Task: estimate the ωB97M-V/C-PCM//B3LYP-D4 result for the reaction in which HF, acting with H3PO4, splits the Si–O bond of Si(CH3)3–OSiH3 (a cluster model of a low-dielectric-constant organosilicate) in water (1 M pre-complexed etchant, +3 explicit H2O, direct reaction, no adduct formed) (remark: this method missed its lab check).
Answer: Gibbs energy change ΔG for forming the prereaction complex from the separated reactants at 25 °C 30.0 kJ mol⁻¹, Gibbs free energy of the transition state (Si–F formation, Si–O cleavage, 4 H transfers) relative to the separated reactants at 25 °C 118.0 kJ mol⁻¹ and ΔGPC relative to isolated reactants (T = 25 °C) 32.7 kJ mol⁻¹